At the rev-vdW-DF2 level, an ordered monolayer of the phosphonic acid C18H39O3P (R-PO(OH)2 → RPO3H* + H*, R = octadecyl, H* on a surface anion) on uncovered (110) surface of TiO<sub>2</sub> with the rutile structure (Γ = 3.49 molecules nm⁻², 2/cell) (remark: this kind of calculation missed its lab check; sensitive to the slab's thickness; such changes were mostly too negative; protons moved, so the layer isn't quite the equation's product) shows a change in work function after coating, taken as the vacuum-level step with band bending neglected of -1.40 eV.
According to r2SCAN+rVV10, the 12-cation-layer α-Al<sub>2</sub>O<sub>3</sub>(10-10) slab (corundum, R-3c) in vacuum (Miller indices refer to a 4.8 × 4.8 × 13.0 Å cell, 2 O per 62 Å² cell on each surface replaced by 2 Cl each) (remark: not checked against measurements) has a surface energy σ (mean of both faces, relative to the crystal and free HCl and H2O at 0 K) of 1.64 J/m², an energy above bulk α (corundum, R-3c) plus free HCl and H<sub>2</sub>O at 0 K of 262.6 meV per cation, a formation energy of the Cl-substituted slab from the clean slab and HCl with loss of H<sub>2</sub>O, per O replaced by 2 Cl (negative if favourable) of -1.959 eV and an absolute vacuum-level difference between the two surfaces of 0.00 eV.
At the RPBE//r2SCAN+rVV10 level, the etch step COF2(g) → COF (on 1 Ga and 1 O) + F (on 2 Zn), with the surface's O-Ga and In-O formed (COF2 breaking its C-F bond) on pristine amorphous InGaZnO<sub>4</sub> (computational cell spanning 1.16 nm² in the surface plane) (remark: not checked against measurements; one patch of a glass that a learned potential made; the adsorbed state is a chemically bound adduct; the path starts from an adduct) shows an adsorption energy ΔE<sub>ads</sub> of the unreacted species (more negative = more strongly bound) of 0.24 eV.
According to harmonic transition-state theory on RPBE//rev-vdW-DF2, the reaction ZnI2* → ZnI* + I* on Mo(110) (remark: a bond is so stretched that an adsorbate may be little more than its pieces) has a log10 k<sub>fwd</sub> (s⁻¹) at 200 °C of 11.8, a log10 k<sub>fwd</sub> (s⁻¹) at 300 °C of 11.9, a log10 k<sub>fwd</sub> (s⁻¹) at 400 °C of 11.9 and a log₁₀(k_−1/s⁻¹), reverse step, per site with θ = 1 for each reacting adsorbate, T = 300 °C of 8.0.
At the r2SCAN+rVV10 level, a free-standing (001) film of 2 cation layers cut from tetragonal (P42/nmc) ZrO2 (indexed on a 3.6 × 3.6 × 5.2 Å cell, with 2 H2O taken up on each face per 26 Å² cell) (remark: not checked against measurements; it may have no barrier to the lower form; sensitive to the arrangement of H; only metastable) shows an absolute vacuum-level difference between the two surfaces of 0.62 eV and a change in ionization potential relative to the bare film (from the bulk VBM, averaged over both surfaces) of -1.64 eV.
At the optB86b-vdW level, few-layer MoSe<sub>2</sub> (N = 4, stacking order AbA BcB CbC AcA) (stacking listed bottom to top, anions in uppercase) (remark: not checked against measurements; sensitive to the choice of valence shells) shows an E<sub>b</sub> per interface of 25.10 meV/Å².
At the rev-vdW-DF2 level, a single In-for-Al substitution in the surface plane of RuAl(110) with mixed Al/Ru termination (remark: this method missed its lab check on pure metals) shows a substitution energy of In for Al (In referenced to gas-phase InH<sub>3</sub> minus 3/2 H<sub>2</sub>, Al to solid Al) of -1.44 eV and a seg. energy (ref. like site at depth 4.2 Å, negative favors this site) of -1.39 eV.
At the r2SCAN ΔSCF on HSE06 geometries level, a Si atom (bonded to 3 O at 1.59 to 1.65 Å and 1 N at 1.72 Å; 3.5 Å from the defect's centre; 1.7 Å into the amorphous SiO2 from the interface at the Si face (0001) of 4H-SiC) at interstitial H (charge +1; 1.4 Å into the amorphous SiO2 from the interface at the Si face (0001) of 4H-SiC) in a stack of nitrided SiO2 on the polar faces of 4H-SiC (remark: atoms' shifts narrowly missed their lab check; one small model of the interface; the frozen core made Si's shifts 12% too large in test molecules; includes this model's interface dipole) shows a shift in the silicon 2p core-electron binding energy from its mean inside the pristine 4H-SiC of 2.45 eV.
According to DFT-r2SCAN, an O atom (bonded to 1 In and 2 Ga; to 2 In and 2 Ga without the defect; 3.65 Å from the defect) at an O vacancy holding two H (charge +2; as one H on metal and a hydroxyl; the missing O was bonded to 3 In and 1 Ga; nearest metals Ga at 2.0 Å, In at 2.1 Å, In at 2.2 Å, In at 2.4 Å and In at 3.6 Å) in amorphous indium gallium oxide with an atomic In:Ga ratio of 3:1 (remark: not checked against measurements; a learned potential made the glass; without the cell's charged background, about 0.2 eV higher per unit of positive charge; with the core hole its sign may differ) has an initial-state O 1s core-level binding energy shift relative to the O average in the defect-free film of 0.13 eV and a change in the atom's initial-state O 1s binding energy on introducing the defect of 0.23 eV.
At the HISS level, the point defect Al<sub>Ti</sub> in antiferrodistortive strontium titanate (μ<sub>tot</sub>(q = +1) = 2 μB, μ<sub>tot</sub>(q = 0) = 1 μB) (remark: one charge is never the lowest (negative U); depends on the cell's size; may include a distortion of the host itself; such values missed their lab check) shows an effective phonon energy at charge +1, +1/0 configuration coordinate of 37 meV, a ΔE<sub>rel</sub> at q = 0, initial geometry q = +1 of 1.44 eV, a S (q = 0, from the q = +1 geometry) of 33, an effective phonon energy at charge 0, +1/0 configuration coordinate of 38 meV and a luminescence band width at 0 K for capture of an electron by the defect with charge +1 of 0.59 eV.
At the ωB97M-V/C-PCM//B3LYP-D4 level, the cleavage of the Si-H bond of SiH<sub>2</sub>(GeH<sub>3</sub>)-H (a cluster model of SiGe) by OH⁻ with N(CH<sub>3</sub>)<sub>4</sub>⁺ in aqueous solution (associative reaction path, 1 M etchant as a preformed complex, 3 added explicit waters) (remark: this method missed its lab check) shows an effective activation Gibbs energy at 25 °C (maximum rise above the lowest preceding minimum, reactants included) of 58.5 kJ mol⁻¹ and a log10 of the pseudo-first-order Eyring rate constant per bond in s⁻¹ at 25 °C and 1 mol/L preassociated etchant of 2.5.
According to DD-r2SCAN, Al on Si's site next to B on C's site in 3C-SiC (F-43m) (in its lowest form at each charge) (remark: not checked against measurements) has a minimum principal component of the elastic dipole tensor, charge state -1, Fermi level at the valence band maximum (positive for expansion) of 6.5 eV, a middle of the three eigenvalues of the elastic dipole P, charge state q = -1, Fermi level pinned at the VBM, P > 0 for expansion of 15.5 eV and a largest principal elastic dipole component, q = -1, Fermi level referenced to and set at the VBM (positive sign for lattice dilation) of 15.5 eV.
According to r2SCAN ΔSCF, a Ga atom (with a share of the trapped electrons; neighbours O at 1.90, 1.94 and 1.99 Å; nearest metal Zn at 2.68 Å; 1.66 Å from the defect) at an O vacancy holding one H (charge -1; as H on metal; the missing O was bonded to 1 In, 1 Ga and 2 Zn; nearest metals Zn at 1.6 Å, Ga at 1.7 Å, Zn at 2.0 Å, In at 2.6 Å and Zn at 3.2 Å) in In-Ga-Zn oxide (amorphous, 4:2:3 metal atomic ratio) (remark: not checked against measurements; a learned potential made the glass; it may ionize in a larger cell; metals trap two of the electrons, and in HSE06 such forms are almost never as stable as charge +1; without the cell's charged background, about 0.2 eV higher per unit of positive charge) has a Ga 2p binding energy relative to the average for gallium in the defect-free film of -0.54 eV.
At the rev-vdW-DF2 level, cyclo[CCH2CH2CHCHCH2CH2CH] adsorbed on Rh(100) shows a minimum adsorbate–surface C–Rh distance of 2.00 Å, a minimum adsorbate–surface H–Rh distance of 1.94 Å, a largest C-C bond length inside the adsorbate of 1.55 Å and a longest C-H bond length in the adsorbate of 1.15 Å.
According to PW6B95-D3(BJ)//ωB97X-D3(BJ), the pre-reactive complex for the oxidative addition reaction RhCl(PF3) + H2S → RhH(SH)Cl(PF3) in the gas phase (triplet state) (remark: not checked against measurements) has an enthalpy relative to the separated reactants at 298 K of -67.1 kJ mol⁻¹.
According to HSE06 on r2SCAN geometries, an In atom (bonded to 6 O at 2.14 to 2.26 Å) in amorphous In-Zn oxide (In:Zn = 1:1) (defect-free, quenched sample 5) (remark: such values missed their lab check, which had only other elements; a learned potential made the glass) has a C_Q(¹¹⁵In) of -86 MHz.
According to LAK on r2SCAN geometries, an O atom (bonded to 1 In and 3 Zn; to 4 Zn without the defect; 2.81 Å from the defect) at an O vacancy holding one H (charge +1; as H on metal; the missing O was bonded to 2 In and 2 Zn; nearest metals Zn at 1.9 Å, In at 2.0 Å, Zn at 2.3 Å, In at 2.4 Å and Zn at 3.3 Å) in amorphous In-Zn oxide (In:Zn = 1:2) (remark: such values missed their lab check; a learned potential made the glass) has a ¹⁷O NMR quadrupolar coupling parameter C_Q of -2.34 MHz.
According to r2SCAN on PBEsol geometries, a random distribution of nickel vacancies in cubic Ni<sub>3</sub>Al (trinickel aluminide) (Pm-3m) (2.9 per 100 lattice sites, i.e. 4% of the Ni sublattice, ferromagnetic initialization) (remark: any ferromagnetism of this host is weak, and may not be real; this functional tends to overestimate metals' moments) has a site-averaged absolute magnetic moment of 0.23 μB and a highest absolute value of the atom-resolved magnetic moments m<sub>i</sub> of 0.36 μB.
At the rev-vdW-DF2 level, the reaction CH3CH2OH* → CH3CH2O* + H* on Ir(111) precovered with 1.9 (Cp) per nm² (1.61 nm² cell) (remark: not checked against measurements; the layer has a lower arrangement that the search missed) shows an energy of reaction with all species adsorbed separately of 0.03 eV.
At the LAK on r2SCAN geometries level, a Zn atom (bonded to 4 O; 3.55 Å from the defect) at an O vacancy (charge +2; the missing O was bonded to 1 Ga and 2 Zn; nearest metals Ga at 1.8 Å, Zn at 2.1 Å, Zn at 2.5 Å, Zn at 3.2 Å and Zn at 3.6 Å) in amorphous Ga-Zn oxide (Ga:Zn = 1:5) (remark: such values missed their lab check; a learned potential made the glass) shows a C_Q(⁶⁷Zn) of 19.3 MHz.
According to DD-r2SCAN, the Si<sub>i</sub>-Au<sub>Si</sub> complex in diamond cubic silicon (net spin moment: 1 μB for charge 0, 0 μB for charge -1, metastable defect configuration for charge -1) (remark: it has rearranged away from the named sites; one charge is never the lowest (negative U); such barriers missed their lab check, and real ones can be far lower) has a classical electron-capture energy barrier from the crossing of the configuration-coordinate curves, initial charge 0 of 0.18 eV and a Marcus electron-capture barrier, q = 0 of 0.15 eV.
According to r2SCAN (VASP), N-site Bi at the (111) ISF in cubic AlN (aluminum nitride) (F-43m) (charge state 0, relative to its bulk site) (remark: not checked against measurements) has a segregation energy E<sub>seg</sub> (negative if favourable) in locally hexagonal stacking, 0.3 Å from the fault centre on the anion-face side of 0.350 eV, a segregation energy in a hexagonally stacked layer 2.2 Å from the fault centre towards the cation face of 0.079 eV, a site energy at 2.8 Å from the fault center toward the anion face (cubic stacking) of 0.117 eV, a site energy ΔE in a cubic stacking environment, 4.7 Å from the centre of the planar defect towards the cation-terminated face of -0.169 eV and a site energy ΔE in a cubic stacking environment, 12.3 Å from the centre of the planar defect towards the cation-terminated face of 0.011 eV.
According to LDA on PBEsol geometries, random substitution of nickel by iridium in orthorhombic NiSi (nickel monosilicide) (Pnma) (c = 12.0/100 per lattice site, or 24% relative to Ni sites only) has a density of states at the Fermi level of 0.26 states/(eV atom).
According to DFT-r2SCAN, the Mn<sub>Ga</sub>-Li<sub>Ga</sub> complex in hexagonal gallium nitride (charge -2, Cs symmetry, atom: the defect's Li, with 4 N as neighbours) has an Einstein frequency along the stiffest axis (all other atoms fixed) of 482 cm⁻¹, an Einstein wavenumber along the intermediate principal axis (all other atoms fixed) of 468 cm⁻¹ and a ν̃_E (softest axis, all other atoms fixed) of 416 cm⁻¹.